First-principles data

1. Ir₂Ni₄Al₂C (space group P4/mmm): MACE-MPA-0 (machine-learned potential) arithmetic mean of the Voigt and Reuss shear moduli 81.54 GPa, VRH Young's modulus 217.1 GPa, single-crystal elastic constant C11 351.4 GPa, single-crystal elastic constant C12 134.9 GPa, single-crystal elastic constant C13 174.1 GPa, single-crystal elastic constant C33 269.1 GPa
2. Cu₂HgSiSSe₃ (space group Cm): PBEsol (remark: without LO-TO splitting) highest Γ-point phonon frequency 456 cm^-1
3. ScMnSnN (space group P6̄m2): HSE06 maximum site-projected spin moment 4.229 Bohr magnetons
4. PrIrSi (space group P4/nmm): PBEsol electronic density of states near the Fermi level (within about 0.2 eV) 1.888 states/eV per atom, spin polarisation in the vicinity of the Fermi level 88.40 %, maximum site-projected spin moment 1.964 Bohr magnetons
5. CsAgZnSe₂ (space group Cmme), same cell size and shape as CsAuZnSe₂: PBEsol reciprocal of the direction-averaged inverse hole effective mass 0.656 m0
6. Ba₂PtNiS₆ (space group Fm3̄m): r2SCAN V/N 21.4 Å³ per atom
7. GdPdSn (space group P6̄2m): PBEsol total magnetic moment per atom 2.37 Bohr magnetons per atom
8. GaAl2P3 (space group Cc), +1% uniaxial strain along [100]: DD-PBE0 computed bandgap energy 2.16 eV
9. ScZr5N6 (space group C2/m), at 4 GPa: r2SCAN electronic density of states near the Fermi level (within about 0.4 eV) 0.276 states/eV per atom
10. Hf3VNi4 (space group P4/mmm): HSE06 (remark: doubtful: it includes the strain energy of another functional's geometry) ΔEf -0.30 eV/atom
11. SrAgAsS₄ (space group I4̄), same cell size and shape as BaAgAsS₄: r2SCANh computed smallest direct gap 2.918 eV
12. C4H9Sb7 (space group P21/m): rVV10 (remark: doubtful: the cells may differ in a second way, such as a distortion that only some of them made, so their differences needn't come from the stated change) electronic density of states near the Fermi level (within about 0.4 eV) 0.156 states/eV per atom
13. V₃Pb (space group Cmcm): HSE06 min. optical phonon freq. at Γ (imag. as negative) 72.13 cm^-1
14. Cd₃MgS₂Se₂ (space group Cmmm), -0.5% axial strain in the [010] direction: LDA E_strain 0.242 meV per atom, applied uniaxial stress (σ > 0 for tension) -0.636 GPa
15. RhAu₅ (space group C2/m): PBEsol electronic density of states near the Fermi level (within about 0.2 eV) 0.657 states/eV per atom
16. Rh₂CoNiAl₄ (space group R3̄m), same cell size and shape as Rh₂CoPtAl₄: HSE06 computed bandgap energy 0.00 eV
17. CuTl₅ (space group P4/mmm): SevenNet-0 (machine-learned potential) V/N 27.5 Å³ per atom
18. Y₄Ta₂O₁₁ (space group P1̄): M05 computed bandgap energy 6.49 eV
19. SnS (space group Amm2): LDA (VWN) electronic density of states near the Fermi level (within about 0.2 eV) 0.052 states/eV per atom
20. MgCu₂ZnO₄ (space group Pmm2): LDA (VWN) total magnetic moment per atom 0.00 Bohr magnetons per atom
21. hexagonal diamond (C): r2SCAN min. optical phonon freq. at Γ (imag. as negative) 541.2 cm^-1
22. Ti6C3N2 (space group C2/m), -1% biaxial strain in the (010) plane: PBEsol electronic density of states near the Fermi level (within about 0.4 eV) 0.346 states/eV per atom, E_strain 3.504 meV per atom, half-trace of the in-plane stress tensor (compression negative) -5.280 GPa
23. Mn₅CoNi (space group R3m): PBEsol electronic density of states near the Fermi level (within about 0.2 eV) 1.435 states/eV per atom
24. CoPtIr₂Ge₂Si₆ (space group Pm), biaxial ε∥ = -2%, (001) plane: MS-PBEl electronic density of states near the Fermi level (within about 0.4 eV) 0.281 states/eV per atom
25. AlGa4PAs4 (space group R3m): PBEsol V/N 22.2 Å³ per atom
26. Pt₅Al₃ (space group Cmmm): EAM (force field) (remark: doubtful: it relaxed to a cell whose proportions differ from the given one's by over 8%) min. optical phonon freq. at Γ (imag. as negative) 67.61 cm^-1
27. Zr₂Ti₂CN₃ (space group R3m): LDA electronic density of states near the Fermi level (within about 0.2 eV) 0.352 states/eV per atom
28. Pd₃TeSe₅ (space group R3), same cell size and shape as Pt₃TeSe₅: r2SCAN+D3(BJ) mean NN distance 2.547 Å, avg. NN distance at the Pd site (6 neighbors) 2.558 Å
29. PtPdNi₅ (space group Imm2): PBEsol computed bandgap energy 0.00 eV
30. BaLi2HfSe4 (space group I-42m): M06 computed bandgap energy 3.94 eV
31. YCoOsGe₂ (space group I4̄m2): HSE06 electronic density of states near the Fermi level (within about 0.2 eV) 0.312 states/eV per atom
32. LuRu2GaC (space group Cmcm): HSE12s electronic density of states near the Fermi level (within about 0.2 eV) 0.359 states/eV per atom